Computed values

Compound, Symmetry, Case, Functional, Remark, Result
In2GaP2As, I4mm, -, MACE-MPA-0 (machine-learned potential), without LO-TO splitting, ω_max(Γ) 229 cm⁻¹
VRuMn2, P4/mmm, -, PET-OMat-S (machine-learned potential), not the ground state, elastic stiffness constant C11 156.0 GPa; elastic stiffness constant C12 223.3 GPa; elastic stiffness constant C13 148.3 GPa; elastic stiffness constant C33 221.4 GPa; elastic stiffness constant C44 80.11 GPa
WMoRuCo5, C2, -1.6% uniaxial strain along [010], PET-OMat-S (machine-learned potential), -, "ΔE vs. the undeformed cell 3.724 meV atom⁻¹; σ (uniaxial, tension positive) -6.117 GPa"
LuOH, F-43m, -, MACE-MPA-0 (machine-learned potential), -, lowest optical phonon frequency at Γ (imaginary shown as negative) 276.9 cm⁻¹
Cd3Be5Te8, R3m, -, PET-MAD-S 1.6 (machine-learned potential), -, elastic stiffness constant C44 19.74 GPa; ν_VRH 0.281; polycrystalline longitudinal sound velocity 3.806 km s⁻¹; transverse sound velocity vt of the polycrystalline aggregate 2.099 km s⁻¹; elastic Debye temperature θD 232.0 K
Y2TaCo2, Immm, -1.5% biaxial strain in the (001) plane, r2SCAN, -, atomic volume 18.9 Å³ per atom
CoNi4Ag3, P4mm, +3% biaxial strain in the (100) plane, MACE-MPA-0 (machine-learned potential), -, atomic volume 13.9 Å³ per atom
Hf3Pt2FeAl3, P-62m, -, PBEsol, -, bulk modulus K 168 GPa
B11 TiAg, P4/nmm, +0.8% uniaxial strain along [110], LDA, doubtful, ⟨vF⟩ 3.503 10⁵ m/s
C2HgN2O2, C2/m, -, HSE06+D3, -, calculated band gap 3.63 eV
CaYB2S6, R-3, at 1 GPa, TM, -, N(E) within ~0.2 eV of EF 0.711 states/eV per atom
Ti2SnS3Se3, P3m1, on the lattice of Hf2SnS3Se3, LDA, -, calculated band gap 0.00 eV